[r²SCAN] ordered MgS0.25Se0.25Te0.5 in No. 160 (remark: without LO-TO splitting): highest optical phonon frequency at Γ = 361 cm⁻¹
[r²SCAN] rhombohedral bismuth, uniaxially strained by +1.5% along [1-100]: a-axis length = 4.581 Å, c lattice constant = 12.27 Å, mass density = 9.432 g/cm³, average nearest-neighbour interatomic distance = 3.073 Å, shortest Bi–neighbor distance in the first coordination shell = 3.073 Å, maximum first-shell Bi–neighbour separation r_max = 3.628 Å [measured: unstrained Bi (rhombohedral, R-3m): a = 4.546, c = 11.862 Å (298 K, hexagonal axes), density 9.78 g/cm³ (293 K)]
[PET-OMAD-S (machine-learned potential)] Ti3Ag2Ga in P4/mmm: E_form = -0.15 eV/atom
[r²SCAN] TiNiCuAl in F-43m: V/N = 12.9 Å³ per atom
[HSE06+D3(BJ)] In3GaSe2S2 in R3m, +2% biaxial strain in the (0001) plane, other dimensions held (remark: without LO-TO splitting): highest optical phonon frequency at Γ = 288 cm⁻¹
[HSE06] TaMoRh6 in P-6m2: N(E) within ~0.2 eV of E_F = 0.492 states/eV per atom
[HSE06] zinc aluminate in No. 63: calculated band-gap energy = 5.53 eV
[LDA] Ba2ZnSeO6 in No. 225 (remark: without LO-TO splitting): highest optical phonon frequency at Γ = 635 cm⁻¹